First-principles data

Formula; System; Functional; Remark; Result
excess Ti atom in non-crystalline Al3O3N; charge q = +4, EF − E_VBM = Eg/2, mean of the per-cell minimum-energy sites; HSE06 on r²SCAN geometries; "not checked against measurements; a learned potential made the glass"; solution energy (atomic Ti reference) -4.95 eV
excess Sr atom in non-crystalline AlN; in charge state +2, mean value across supercells; r2SCAN; a learned potential made the glass; "Bader charge of Sr at the highest-energy point of the migration path 1.40 e; net spin moment at the migration saddle point 0.0 Bohr magnetons; distance from Sr to its nearest atom at the transition state of migration 2.34 angstrom; transition-state strain energy of the glass matrix for migration 5.96 eV"
C at the Σ3 symmetric tilt GB (coherent twin, plane (112), axis [1-10]) in bcc W; interstitial site, solute coverage 8.13 atoms/nm²; PBEsol + Landauer transport; "the same calculation in r2SCAN missed its lab check on pure metals' clean boundaries; may not be converged"; "excess specific resistance relative to the clean boundary 0.552 fΩ m²; RA 1.52 fΩ m²; average probability of electron reflection 58.3 %; conductance per area from the Landauer formula 0.3843 ×10¹⁵ S/m²"
reaction Ni(CH2CHCH2)(Cp)* → Ni(CH2CHCH)(Cp)* + H* on Ni-terminated δ-Ni2Si(100) (axes b < a < c) precovered with 2.9 N(CH3)2 per nm²; slab area 1.05 × 10⁻¹⁴ cm² per cell; rev-vdW-DF2; "this method missed its lab check on clean surfaces' barriers; the surface itself rearranges; the layer rearranges into a higher form than its reference, and a lower one may exist"; Ea,app (from the gas-phase reactant) -0.64 eV